[r²SCAN] Ag3Y3Ge2Si (space group #189): ρ × λ (worst axis) = 246 ×10⁻¹⁶ Ω m²
[r2SCAN shifted to the HSE06 gap] CrPrO4Cl (space group #12) (remark: 4f levels left out): photon energy at which the direct absorption coefficient reaches 1 μm⁻¹ = 3.33 eV, calculated energy difference ΔE (absorption onset minus band gap) = 0.56 eV, photon energy at which the direct absorption coefficient reaches 10 μm⁻¹ = 3.66 eV, direct absorption coefficient at 589 nm = 0.00 per μm, ideal solar conversion efficiency of a 0.5 micron thick PV cell without phonon-assisted absorption = 2.2 %
[r2SCAN+rVV10] Ta2VSe2S4 (space group R3m): Drude plasma frequency = 1.82 eV, rms Fermi velocity ⟨v_F²⟩^(1/2) = 2.59 ×10⁵ m/s, product of electrical resistivity ρ and carrier mean free path λ = 44.7 ×10⁻¹⁶ Ω m², min. plasma freq. = 0.29 eV, largest principal plasma frequency = 2.22 eV, ρλ product along the best axis = 30.3 ×10⁻¹⁶ Ω m²
[r²SCAN] RhZr2Mg (space group #99): average partial charge on magnesium by Bader partitioning = 1.42 e, average partial charge on zirconium by Bader partitioning = 0.33 e, average partial charge on rhodium by Bader partitioning = -2.07 e
[r²SCAN] Zr5RuSb2 (space group I4/mcm): Fermi-level DOS including spin-orbit effects = 0.96 per eV per atom
[r2SCAN+rVV10] K2NaInSb2 (space group Cmce): electric field gradient Vzz at Na = -0.129 ×10²¹ V/m², Na-site field-gradient asymmetry parameter = 0.98, absolute value of the nuclear quadrupole coupling constant of sodium = 0.324 MHz, highest zero-field quadrupole resonance frequency of the Na nuclei = 0.186 MHz, electric field gradient Vzz at In = -1.09 ×10²¹ V/m², In-site field-gradient asymmetry parameter = 0.28
[r²SCAN] GaTaTiN (space group #187): shear modulus of elasticity = 107 GPa, E = 273 GPa, Poisson's ratio ν = 0.27, ρ_calc = 9.76 g/cm^3, incompressibility K = 197 GPa, universal elastic anisotropy index = 0.20
[r2SCAN+rVV10] Pt3Rb2S4 (space group #69): stiffness coefficient c44 = 16.2 GPa, stiffness coefficient c55 = 6.2 GPa, stiffness coefficient c66 = 10.5 GPa